Simulation summary

## hexagonal La3CuSiSe7 (P6_3)
r2SCAN+rVV10, without spin-orbit coupling, at 300 K results
density-of-states mass of the electrons: 1.26 mₑ
density-of-states mass of the holes: 2.40 mₑ

## monoclinic GaAsO4 (P2_1/c)
r2SCAN+rVV10 results
density-of-states mass of the electrons: 0.33 mₑ
density-of-states mass of the holes: 3.72 mₑ
electrons' least distance to the next band, among the states near their edge: 2.70 eV
electron mass in the lightest direction: 0.32 mₑ
electron mass in the heaviest direction: 0.37 mₑ
distance from the electrons' edge to the other spin's: 0.00 eV

## ZnSn(BO3)2 (R-3)
r2SCAN+rVV10 results
density-of-states mass of the electrons: 0.56 mₑ
density-of-states mass of the holes: 6.44 mₑ
electrons' least distance to the next band, among the states near their edge: 3.05 eV
electron mass in the lightest direction: 0.45 mₑ
electron mass in the heaviest direction: 0.93 mₑ
distance from the electrons' edge to the other spin's: 0.00 eV

## trigonal CaSnF6 (P-31c)
r2SCAN+rVV10 results
density-of-states mass of the electrons: 0.71 mₑ
density-of-states mass of the holes: 35.21 mₑ
electrons' least distance to the next band, among the states near their edge: 0.83 eV
electron mass in the lightest direction: 0.70 mₑ
electron mass in the heaviest direction: 0.74 mₑ
distance from the electrons' edge to the other spin's: 0.00 eV

## orthorhombic CdZnSeS (P222_1)
r2SCAN, without spin-orbit coupling, at 300 K results
density-of-states mass of the electrons: 0.14 mₑ
density-of-states mass of the holes: 0.84 mₑ

## trigonal MgGeTeO6 (P-31c)
r2SCAN+rVV10 results
density-of-states mass of the electrons: 0.39 mₑ
density-of-states mass of the holes: 13.73 mₑ
electrons' least distance to the next band, among the states near their edge: 1.06 eV
electron mass in the lightest direction: 0.36 mₑ
electron mass in the heaviest direction: 0.49 mₑ
distance from the electrons' edge to the other spin's: 0.00 eV

## orthorhombic SrCu2GeSe4 (Ama2)
r2SCAN, without spin-orbit coupling, at 300 K results
density-of-states mass of the electrons: 0.97 mₑ
density-of-states mass of the holes: 1.80 mₑ

## tetragonal CaSb2O4 (P4_2/mbc)
a calculation of effective masses (r2SCAN on HSE06's structure, without spin-orbit coupling) results
density-of-states mass of the electrons: 0.99 mₑ
density-of-states mass of the holes: 3.13 mₑ
mean hole mass: 1.72 mₑ
electrons' least distance to the next band, among the states near their edge: 0.35 eV
electron mass in the lightest direction: 0.93 mₑ
electron mass in the heaviest direction: 1.27 mₑ

## Ga(OH)2F (C2)
r2SCAN results
density-of-states mass of the electrons: 0.42 mₑ
density-of-states mass of the holes: 11.15 mₑ
electrons' least distance to the next band, among the states near their edge: 4.65 eV
electron mass in the lightest direction: 0.39 mₑ
electron mass in the heaviest direction: 0.44 mₑ
distance from the electrons' edge to the other spin's: 0.00 eV

## realgar (As4S4)
r2SCAN results
density-of-states mass of the electrons: 1.50 mₑ
density-of-states mass of the holes: 1.87 mₑ
electrons' least distance to the next band, among the states near their edge: 0.14 eV
electron mass in the lightest direction: 0.57 mₑ
electron mass in the heaviest direction: 2.15 mₑ
distance from the electrons' edge to the other spin's: 0.00 eV

## trigonal Rb2PrTe2Br (P-3m1)
r2SCAN+rVV10 results
density-of-states mass of the electrons: 2.24 mₑ
density-of-states mass of the holes: 1.93 mₑ
electrons' least distance to the next band, among the states near their edge: 1.71 eV
electron mass in the lightest direction: 0.48 mₑ
electron mass in the heaviest direction: 5.47 mₑ
distance from the electrons' edge to the other spin's: 0.00 eV

## triclinic LiCa2Mg12Ni4AlO20 (P-1)
r2SCAN+U+rVV10, without spin-orbit coupling, at 300 K results
density-of-states mass of the electrons: 3.70 mₑ
density-of-states mass of the holes: 4.14 mₑ

## BeSiN2 (Pca21)
r2SCAN results
density-of-states mass of the electrons: 0.46 mₑ
density-of-states mass of the holes: 3.47 mₑ
electrons' least distance to the next band, among the states near their edge: 0.68 eV
electron mass in the lightest direction: 0.39 mₑ
electron mass in the heaviest direction: 0.53 mₑ
distance from the electrons' edge to the other spin's: 0.00 eV

## trigonal Cs3K(TeO3)2 (P321)
r2SCAN, without spin-orbit coupling, at 300 K results
density-of-states mass of the electrons: 2.84 mₑ
density-of-states mass of the holes: 6.21 mₑ

## orthorhombic SiC (Pnma)
r2SCAN results
density-of-states mass of the electrons: 0.62 mₑ
density-of-states mass of the holes: 1.88 mₑ
electrons' least distance to the next band, among the states near their edge: 0.00 eV
electron mass in the lightest direction: 0.28 mₑ
electron mass in the heaviest direction: 0.46 mₑ
distance from the electrons' edge to the other spin's: 0.00 eV
experiment: SiC (α, wurtzite, P63mc): electron mass 0.6 m_e

## orthorhombic La2BiTaO7 (Cmcm)
r2SCAN+rVV10 results
density-of-states mass of the electrons: 1.27 mₑ
density-of-states mass of the holes: 1.79 mₑ
electrons' least distance to the next band, among the states near their edge: 0.08 eV
electron mass in the lightest direction: 0.42 mₑ
electron mass in the heaviest direction: 2.70 mₑ
distance from the electrons' edge to the other spin's: 0.00 eV

## rhombohedral Si2(CN2)3 (R-3c)
a calculation of effective masses (r2SCAN on HSE06's structure, without spin-orbit coupling) results
density-of-states mass of the electrons: 2.54 mₑ
density-of-states mass of the holes: 0.93 mₑ
mean hole mass: 0.96 mₑ
electrons' least distance to the next band, among the states near their edge: 0.04 eV
electron mass in the lightest direction: 0.73 mₑ
electron mass in the heaviest direction: 1.31 mₑ

## LiZnSnSbO6 (R3)
r2SCAN+rVV10 results
density-of-states mass of the electrons: 0.30 mₑ
density-of-states mass of the holes: 5.68 mₑ
electrons' least distance to the next band, among the states near their edge: 3.52 eV
electron mass in the lightest direction: 0.30 mₑ
electron mass in the heaviest direction: 0.33 mₑ
distance from the electrons' edge to the other spin's: 0.00 eV

## orthorhombic InGa2AlO6 (Pna2_1)
r2SCAN+rVV10 results
density-of-states mass of the electrons: 0.28 mₑ
density-of-states mass of the holes: 23.47 mₑ
electrons' least distance to the next band, among the states near their edge: 2.34 eV
electron mass in the lightest direction: 0.28 mₑ
electron mass in the heaviest direction: 0.29 mₑ
distance from the electrons' edge to the other spin's: 0.00 eV

## tetragonal LiZn2BS4 (I-4)
a calculation of effective masses (r2SCAN on HSE06's structure, without spin-orbit coupling) results
density-of-states mass of the electrons: 0.47 mₑ
density-of-states mass of the holes: 1.91 mₑ
mean hole mass: 0.89 mₑ
electrons' least distance to the next band, among the states near their edge: 0.01 eV
electron mass in the lightest direction: 0.37 mₑ
electron mass in the heaviest direction: 0.68 mₑ

## monoclinic CuMgBeAlS4 (Pc)
r2SCAN results
density-of-states mass of the electrons: 0.93 mₑ
density-of-states mass of the holes: 9.07 mₑ
electrons' least distance to the next band, among the states near their edge: 0.05 eV
electron mass in the lightest direction: 0.34 mₑ
electron mass in the heaviest direction: 0.94 mₑ
distance from the electrons' edge to the other spin's: 0.00 eV

## tetragonal VTe4 (P4/mcc)
r2SCAN+rVV10 results
density-of-states mass of the electrons: 1.26 mₑ
density-of-states mass of the holes: 4.22 mₑ
electrons' least distance to the next band, among the states near their edge: 0.47 eV
electron mass in the lightest direction: 0.35 mₑ
electron mass in the heaviest direction: 1.79 mₑ
distance from the electrons' edge to the other spin's: 0.00 eV

## Na3LiPt4As4S8 (P1)
r2SCAN results
density-of-states mass of the electrons: 1.40 mₑ
density-of-states mass of the holes: 2.46 mₑ
mean hole mass in r2SCAN: 1.07 mₑ
electrons' least distance to the next band, among the states near their edge: 0.05 eV
electron mass in the lightest direction: 0.44 mₑ
electron mass in the heaviest direction: 1.06 mₑ

## triclinic Tl3In(SO4)4F4 (P-1)
r2SCAN+rVV10 results
density-of-states mass of the electrons: 0.82 mₑ
density-of-states mass of the holes: 5.55 mₑ
electrons' least distance to the next band, among the states near their edge: 0.66 eV
electron mass in the lightest direction: 0.72 mₑ
electron mass in the heaviest direction: 1.06 mₑ
distance from the electrons' edge to the other spin's: 0.00 eV